## *CH3C(CH)OH → *CH3C(CH)O + *H on RuAl(100) (Al-terminated)
optB88-vdW//rev-vdW-DF2 results
remark: the same calculation in rev-vdW-DF2 missed its lab check
activation barrier from the adsorbed reactant: 0.41 eV

## dehydrated amorphous SiO2 with 1.4 free OH groups per nm² and strained, exposed Si atoms, reaction GeCl4 → GeCl3* + Cl*, simulation cell cross-section 1.45 nm²
r²SCAN+rVV10 results
remark: this method missed its lab check on barriers; one patch of a glass that a learned potential made; the slab has a lower form
activation barrier (from the adsorbed state): 0.48 eV
transition-state energy (relative to the separated reactants): -0.09 eV

## OH-terminated amorphous TiO2 (4.1 OH nm⁻²), reaction C5H13O2Si* + H* → C3H8 + C2H6O2Si* at a full inhibitor layer of trimethoxy(propyl)silane (bound by Si(nPr)(OMe)3 + H* → SiC5H13O2* + CH4O; 2.0 per nm²), simulation cell cross-section 1.46 nm²
transition-state theory on r²SCAN+rVV10 results
remark: this method missed its lab check on layers' densities and losses; a higher saddle may lie on the way; one patch of a glass that a learned potential made; other bonds change too; the loss may only thin the layer
log10 of the net rate per site in s⁻¹, ignoring competing reactions (150 °C): -8.1
log10 of the net rate per site in s⁻¹, ignoring competing reactions (250 °C): -4.0
log10 of the net rate per site in s⁻¹, ignoring competing reactions (350 °C): -1.2
log10 of the net rate per site in s⁻¹, ignoring competing reactions (450 °C): 0.8

## Mo(110), with half a layer of O in threefold hollows (2×1), C atom (in C8H8O2Ru; bonded to 2 H and 2 C; one of 2 alike) of reacted tricarbonyl(1,3-cyclohexadiene)ruthenium (split into C8H8O2Ru (on Mo and O) and CO (on Mo)), coverage 0.89 per nm²
r²SCAN ΔSCF on r²SCAN+rVV10 geometries results
remark: not checked against measurements; other products may be lower
core-level C 1s binding-energy shift (relative to C bonded to 2 H and 2 C in gaseous Ru(chd)(CO)3, after adding the adsorbate-free surface's work function): -1.18 eV
initial-state part of the C 1s shift (relative to C bonded to 2 H and 2 C in gaseous Ru(chd)(CO)3, after adding the adsorbate-free surface's work function): 0.55 eV
final-state (screening) part of the C 1s shift (relative to C bonded to 2 H and 2 C in gaseous Ru(chd)(CO)3, after adding the adsorbate-free surface's work function): -1.73 eV

## InGaZnO4 (amorphous, quench rate = 270 K/ps), In atom (bonded to 6 O; 3.58 Å from the defect) at an O vacancy holding one H (charge -1; as H on metal; the missing O was bonded to 1 In, 1 Ga and 1 Zn; nearest metals Zn at 1.6 Å, In at 2.0 Å, Ga at 2.5 Å, Zn at 3.1 Å and Zn at 3.5 Å)
r²SCAN results
remark: not checked against measurements; a learned potential made the glass; it may ionize in a larger cell; metals trap two of the electrons, and in HSE06 such forms are almost never as stable as charge +1; includes a lasting rearrangement of the glass; without the cell's charged background, about 0.2 eV higher per unit of positive charge; with the core hole its sign may differ
initial-state In 1s binding-energy shift (relative to its element's mean in the defect-free film): 0.35 eV
initial-state In 1s binding-energy shift (relative to the same atom without the defect): 0.32 eV

## dissociation of adsorbed SiCl2N(C(CH3)(NCH(CH3)2))(CH(CH3)2) into adsorbed iPr-amd and adsorbed SiCl2 on Ni/Si-terminated NiSi(111), iPr-amd: N,N'-diisopropylacetamidinate
harmonic transition-state theory on r²SCAN+rVV10//rev-vdW-DF2 results
remark: the same calculation in rev-vdW-DF2 missed its lab check on barriers
log10 of the forward rate constant in s⁻¹ (200 °C): 2.1
log10 of the forward rate constant in s⁻¹ (300 °C): 3.9
log10 of the forward rate constant in s⁻¹ (400 °C): 5.2
log10 of the backward rate constant in s⁻¹ (300 °C, per site at unit coverages): -3.1

## C in place of one Ru atom 0.7 Å below the Ru(10-10) surface, C relaxes off the site
r²SCAN+rVV10 on rescaled rev-vdW-DF2 geometries results
remark: the same calculation in rev-vdW-DF2 missed its lab check on pure metals
substitution energy (C taken from gaseous CH4 minus 2 H2, Ru returned to solid Ru): 3.02 eV
segregation energy (from the like site 4.6 Å deep, negative if this site is favored): -1.80 eV

## hydroxylated monoclinic ZrO2(-111), with 4.5 bridging OH per nm², reaction C3H9Si* + H2O → C3H10OSi + H* at a full inhibitor layer of (dimethylamino)trimethylsilane (bound by SiMe3(NMe2) + H* → SiC3H9* + C2H7N; 3.0 per nm²), 1.33 nm² cell
rev-vdW-DF2//r²SCAN+rVV10 results
remark: r2SCAN+rVV10 missed its lab check on layers' densities and losses
reaction energy (from the separated reactants to the adsorbed products): -0.19 eV
reaction energy (from the separated reactants to the separated products): 0.57 eV
desorption energy of the gaseous product: 0.76 eV

## Ge–Pb pair (neutral atoms, isolated), lowest electronic state found, head-on collision, vs. center-of-mass energy
scalar-relativistic r²SCAN results
remark: not checked against measurements
distance of closest approach (at 300 eV): 0.934 Å
distance of closest approach (at 1000 eV): 0.692 Å
distance of closest approach (at 3000 eV): 0.508 Å

## Hf0.5Zr0.5O2:Mn (Pca2₁, 6.25% cation-site substitution, 3.12% of O sites vacant for charge balance), zero stress, one Hf15Zr15Mn2O62 special quasirandom structure (SQS)
DFT-LDA results
remark: not checked against measurements
mean optical permittivity: 5.39

## OH-terminated amorphous HfO2 (6.7 OH nm⁻²), reaction O-H* + Si(nPr)(OMe)3 → O-Si(nPr)(OMe)2* + MeOH (Si(nPr)(OMe)3 = trimethoxy(propyl)silane), simulation cell cross-section 1.19 nm²
r²SCAN+rVV10 results
remark: not checked against measurements; one patch of a glass that a learned potential made; other bonds change too
reaction energy (from the separated reactants to the adsorbed products): -1.68 eV
reaction energy (from the separated reactants to the separated products): -0.80 eV
desorption energy of the gaseous product: 0.88 eV

## ferroelectric LiNbO3 (R3c), F on O's site
DD-RSH-CAM results
remark: this method missed its lab check
transition level above valence band (+1/0): 5.13 eV
transition level below conduction band (+1/0): 1.16 eV